First-principles data

formula, symmetry, system, theory, remark, result
ε-indium monoselenide, P-6m2, "Ru at the Se position (site 1 of 2), 1 out of 16", LDA, "doubtful: the moment doesn't fit the electron count, so bands are partly filled on this k-mesh", total spin magnetic moment of the cell 1.667 μB; largest atomic spin magnetic moment 1.223 μB
TiGaF5, C2/c, "neutral Ga-on-Ti antisite, cell size N_atoms = 28", MS-PBEl, -, total spin magnetic moment of the cell 1.001 μB; largest atomic spin magnetic moment 0.461 μB
KOsOCl4, -, "Cs at the K position in a sheet, 1 out of 4", PBEsol, doubtful, total spin magnetic moment of the cell 2.658 μB
Cs2NiP2S6, P2_1/c, "Ba at the Cs position, 1 out of 8", r2SCAN, -, total spin magnetic moment of the cell 7 μB; largest atomic spin magnetic moment 1.413 μB
LiBa2ReN4, P2_1/m, "W at the Re position, W doping level: 12.5%", WC, -, total spin magnetic moment of the cell 0.999 μB; largest atomic spin magnetic moment 0.531 μB
Cd3Hg5Te8, Cm, "Bi at the Te position (site 6 of 8), 1 out of 16", r2SCAN, "doubtful: the moment doesn't fit the electron count, so bands are partly filled on this k-mesh", total spin magnetic moment of the cell 0.665 μB; largest atomic spin magnetic moment 0.149 μB
Ga2Al3N5, R3m, "neutral N self-interstitial, cell size N_atoms = 40", PBEsol, -, total spin magnetic moment of the cell 1 μB; largest atomic spin magnetic moment 0.369 μB
In3Al4As4Sb3, Cm, "neutral In-on-Sb antisite (site 1 of 3), cell size N_atoms = 42", optB86b-vdW, "doubtful: the moment doesn't fit the electron count, so bands are partly filled on this k-mesh", total spin magnetic moment of the cell 1.11 μB; largest atomic spin magnetic moment 0.140 μB